{"formula": "Y3RuO", "sg": "Pnma", "case": "spin-orbit: if heavy", "xc": "phonons alone in r2SCAN, at 300 K", "resistivity due to electron-phonon scattering at 300 K [μΩ-cm]": 102.45, "300 K mean free path of conduction electrons [nm]": 5.5}
{"formula": "tetragonal CaZn₉Si₂", "sg": "I4₁/amd", "xc": "r²SCAN", "crystal density [g cm⁻³]": 5.97, "formation energy with respect to competing phases [meV atom⁻¹]": 162, "cohesive energy [eV per atom]": 2.08, "Fermi-level density of states [per eV per atom]": 0.27}